Computed values

## monoclinic TaLi$_{5}$O$_{5}$ in #12, Co substitutional on Li (Co$_{\mathrm{Li}}$), 4i, frac. coords. 0.29 0 0.15, growth conditions minimizing the defect's E$_{form}$
r2SCAN with HSE06 band edges results
defect formation energy E^f for a mid-gap Fermi level: 0.73 eV